Computed values

an unsupported (110) nanosheet comprising 10 cationic layers of m-ZrO2 (P21/c) (clean slab) was studied in r²SCAN+rVV10 (remark: not checked against measurements), where its tensile (+) or compressive (−) surface stress along the cell's 5.29 Å axis equals -2.64 N/m, its surface stress f⊥ (perpendicular to the 5.29 Å cell edge, positive for tension) equals 1.56 N/m and its surface shear stress magnitude along the 5.29 Å cell vector equals 0.24 N/m.